According to AM05, a neutral Al vacancy (V_Al) (site 5 of 6) in Al6PAs3Sb2 in P3m1 (48-atom cell, from the pure elements) (remark: doubtful: it includes the strain energy of another functional's geometry) has a defect formation energy of 2.79 eV.
According to r2SCAN+SOC, a neutral Ti vacancy (V_Ti) (site 3 of 5) in ZrTi7C4 in Pm (36-atom cell, from the pure elements) (remark: doubtful: it includes the strain energy of another functional's geometry) has a defect formation energy of 4.44 eV.
At the r2SCAN level, a neutral Pd vacancy (V_Pd) (12-fold site) in Pd5HgSe in P4/mmm (28-atom cell, from the pure elements) shows a defect formation energy of 1.14 eV.
According to HSE06, neutral Cr on the Mo site (Cr_Mo) in V4MoCr3 in Pmmm (32-atom cell, from the pure elements) (remark: doubtful: it includes the strain energy of another functional's geometry) has a defect formation energy of 1.18 eV.
According to PBEsol, a neutral Ti vacancy (V_Ti) in Ti2MoAl in P4/mmm (32-atom cell, from the pure elements) has a defect formation energy of 3.49 eV.
At the r2SCAN level, neutral interstitial Y (Y_i) in Y8Ge3TeSe4 in R-3m (32-atom cell, from the pure elements) shows a defect formation energy of 4.57 eV.
At the MACE-MPA-0 (machine-learned potential) level, neutral interstitial P (P_i) in In7GaP4As4 in Pmm2 (32-atom cell, from the pure elements) shows a defect formation energy of 1.92 eV.
At the PBEsol level, neutral P on the Cu site (P_Cu) (site 2 of 2) in Y2Cu2P3 in P-1 (28-atom cell, from the pure elements) shows a defect formation energy of 2.16 eV.
At the HSE06 level, a neutral Zr vacancy (14-fold site) in ScZr4N in P-1 (36-atom cell, from the pure elements) (remark: doubtful: it includes the strain energy of another functional's geometry) shows a defect formation energy of 3.86 eV.
According to MACE-MPA-0 (machine-learned potential), a neutral C vacancy (V_C) in Mo5Ge3C in P6_3/mcm (36-atom cell, from the pure elements) has a defect formation energy of -0.11 eV.
According to SevenNet-0 (machine-learned potential), a neutral Al vacancy (site 2 of 6) in Al3PSb2 in P3m1 (36-atom cell, from the pure elements) has a defect formation energy of 2.17 eV.
According to LDA, a neutral Si vacancy (V_Si) (next to 4 Si) in Sn4GeSi3 in R3m (32-atom cell, from the pure elements) has a defect formation energy of 1.82 eV.
At the r2SCAN+D3(BJ) level, a neutral Al-on-Zn antisite (next to 2 Al and 10 Zn) in Zn7Al in Fm-3m (32-atom cell, Al-rich) shows a defect formation energy of 0.05 eV.
According to PBEsol, a neutral Ag vacancy (12-fold site) in Mg5HfAg4 in P4/mmm (40-atom cell, from the pure elements) has a defect formation energy of 0.95 eV.
At the rev-vdW-DF2 level, neutral S on the W site (S_W) in NbWMoS6 in P3m1 (36-atom cell, from the pure elements) (remark: doubtful: it includes the strain energy of another functional's geometry) shows a defect formation energy of 6.11 eV.
According to LDA, neutral Si on the Ti site (Si_Ti) in HfTiSi2O8 in Immm (48-atom cell, from the pure elements) (remark: doubtful: it includes the strain energy of another functional's geometry) has a defect formation energy of 1.87 eV.
According to PBEsol, neutral interstitial H (H_i) in Nb2WMoSi8 in Cmm2 (36-atom cell, from the pure elements) has a defect formation energy of 0.31 eV.
At the PBEsol level, a neutral O vacancy (V_O) (site 4 of 7) in BaCuP2O7 in P-1 (44-atom cell, from the pure elements) shows a defect formation energy of 4.03 eV.
According to PET-OMat-S (machine-learned potential), a neutral Pd vacancy (V_Pd) in TiPdNiGa in F-43m (32-atom cell, from the pure elements) has a defect formation energy of 1.09 eV.
At the MACE-MPA-0+D3(BJ) (machine-learned potential) level, neutral interstitial Mg (Mg_i) in MgTlO6I in P312 (27-atom cell, from the pure elements) shows a defect formation energy of -4.19 eV.
At the PET-OMat-S (machine-learned potential) level, a neutral Pt vacancy (V_Pt) (next to 6 Ca and 3 Sn) in CaPtSn in P31m (27-atom cell, from the pure elements) shows a defect formation energy of 1.67 eV.
At the PET-OMAD-S+D3(BJ) (machine-learned potential) level, a neutral Ga vacancy (V_Ga) in CuAu-ordered Ga2AsSb in P-4m2 (32-atom cell, from the pure elements) shows a defect formation energy of 1.97 eV.
According to GAM, a neutral Pb-on-Se antisite (next to 2 Cd, 1 Pb and 3 Sn) in PbCdSn2Se4 in P-1 (32-atom cell, from the pure elements) (remark: doubtful: it includes the strain energy of another functional's geometry) has a defect formation energy of 2.61 eV.
At the r2SCAN level, a neutral Nb-on-Mo antisite (site 3 of 3) in NbMo11Al4 in I-42m (32-atom cell, from the pure elements) shows a defect formation energy of -0.14 eV.
According to MACE-MPA-0 (machine-learned potential), neutral interstitial Te (Te_i) in V2Pt3Se5Te5 in P1 (30-atom cell, from the pure elements) (remark: doubtful: it includes the strain energy of another functional's geometry) has a defect formation energy of 2.95 eV.
At the PBEsol level, neutral Al on the S site (Al_S) (site 2 of 3) in Li5AlS4 in P2_1/m (40-atom cell, from the pure elements) shows a defect formation energy of 5.97 eV.
According to r2SCAN+D3(BJ)-ATM, a neutral Mg vacancy (next to 6 Ga, 2 In and 4 Mg) in Mg6InGa5 in C2/m (24-atom cell, from the pure elements) has a defect formation energy of 0.67 eV.
According to r2SCAN+D3(BJ)-ATM+SOC, a neutral S vacancy (V_S) (site 2 of 4) in TaMoS4 in R3m (24-atom cell, from the pure elements) has a defect formation energy of 3.00 eV.
According to PBEsol, a neutral In vacancy (4-fold site) in a sheet of Zn2In2S5 (36-atom cell, from the pure elements) has a defect formation energy of 1.76 eV.
According to PBEsol, a neutral Te vacancy (V_Te) (site 2 of 5) in Cd2Zn4SeTe5 in P3m1 (36-atom cell, from the pure elements) has a defect formation energy of 3.03 eV.
According to r2SCAN+rVV10, neutral interstitial Cu (Cu_i) in MgZnCo4S8 in F-43m (28-atom cell, from the pure elements) has a defect formation energy of 1.72 eV.
At the vdW-DF2 level, a neutral Li interstitial in Rb2RhF6 in P-3m1 (27-atom cell, from the pure elements) (remark: doubtful: it includes the strain energy of another functional's geometry) shows a defect formation energy of -4.35 eV.